First-principles data

[TASK on r²SCAN geometries] In₂O₃:Se (Ia-3, 4.17% of O sites, [Se] = 1.9×10²¹ cm⁻³), regularly spaced neutral dopants, constrained to the pristine r2SCAN cell, no SO coupling (remark: not checked against measurements): number of delocalized host-band carriers per dopant atom = 0.00
[DFT (r2SCAN)] Mn-doped β-Ga₂O₃ (C2/m, 4.17% of Ga sites substituted, 1.6×10²¹ cm⁻³), periodic neutral impurity centers of C_1h symmetry, 6 O in the first coordination shell, pristine r2SCAN lattice vectors, non-SOC calculation (remark: not checked against measurements; another form is close in energy, and other methods may prefer it; one dopant per cell can't show mixed charge states): number of delocalized host-band carriers per dopant atom = 0.00